Computed values

rev-vdW-DF2 predicts that the reaction AlH2(iPr-amd)* → AlH(iPr-amd)* + H* on Al/Cu-terminated θ-CuAl2(101) (iPr-amd: N,N'-diisopropylacetamidinate) (remark: this method puts whole depositions too far uphill) has a reaction energy (each species adsorbed separately) of -0.33 eV. r2SCAN on r2SCAN+rVV10 geometries gives the reaction Si-CH3 + H2S → Si-SH + CH4 of one molecule with one Si-CH3 bond in low-k organosilicate glass (SiCOH) with a 1:3 CH3:Si ratio (Si30C10O55H30 supercell) (for one 1.84 Å Si–C bond selected for low product energy, attacked Si coordinated by 3 O and 1 C, leaving C by 3 H and 1 Si, at 110°, 111° and 112° to the breaking bond) (remark: the same calculation in r2SCAN+rVV10 missed its lab check on reaction energies; the glass is a bond-switching model) a reaction energy (from the free gas and the empty glass, with the by-product removed to the gas, negative if favourable) of -0.64 eV. HSE06-D3(BJ)//r2SCAN+rVV10 predicts that the reaction Si2Cl6(g) → SiCl3* + SiCl3* (dissociative adsorption) at neighbouring atoms of two dimers in one row (bare Si and bare Si) on otherwise H-covered Si(001)-2×1 (2.36 nm² cell) (remark: not checked against measurements) has a reaction energy (from the separated reactants to the product) of -3.36 eV. HSE06-D3(BJ)//r2SCAN+rVV10 predicts that the reaction Ta-N-H* + Ti(NMe2)4 → Ta-N-Ti(NMe2)3* + HNMe2 (next cycle's ligand exchange; following N-H* + TaCl5 → N-TaCl4* + HCl and then N-TaCl4* + NH3 → N-TaCl3(NH2)* + HCl and then N-TaCl3(NH2)* + NH3 → N-TaCl2(NH2)2* + HCl and then N-TaCl2(NH2)2* + NH3 → N-TaCl(NH2)3* + HCl and then N-TaCl(NH2)3* + NH3 → N-Ta(NH2)4* + HCl; the grafted Ta is bonded to one NH of the surface) on β-Si3N4(0001) with NH2 at 6.0 × 10¹⁴ cm⁻² and NH at 6.0 × 10¹⁴ cm⁻² (calculated in a cell of 1.50 square nanometers) (remark: not checked against measurements; other bonds change too) has a reaction energy (from the separated reactants to the separated products) of -0.37 eV, a reaction energy (from the separated reactants to the adsorbed products, before desorption) of -1.00 eV and a desorption energy of the gaseous product of 0.63 eV.